Calculated properties

r2SCAN+rVV10 gives LaY₅N₆ (space group C2/m) a formation energy from the elements of -1.94 eV atom⁻¹.
r2SCAN+SOC predicts that WRu2Si (space group P4/mmm) has a formation energy from the elements of -0.36 eV atom⁻¹.
r2SCAN predicts that inverse Heusler Fe₂CoGe has a formation energy from the elements of -0.12 eV atom⁻¹.
HSE06 gives Zr3SiC (space group Cmcm) a formation energy from the elements of -0.92 eV atom⁻¹.
r2SCAN gives FeCo₄ (space group R-3m) (remark: doubtful: it includes the strain energy of another functional's geometry) a formation energy from the elements of -0.09 eV atom⁻¹.
vdW-DF gives PbO2 (space group I4/m) (remark: doubtful: it includes the strain energy of another functional's geometry) a formation energy from the elements of -0.69 eV atom⁻¹. Experimentally, PbO2 (rutile, P42/mnm) has a formation enthalpy of -277 kJ/mol (298 K).
r2SCAN gives Li₂GeZrSe₄ (space group P2/m) a formation energy from the elements of -1.18 eV atom⁻¹.
r2SCAN+rVV10 predicts that LaFeSi3 (space group I4mm) has a formation energy from the elements of -0.49 eV atom⁻¹.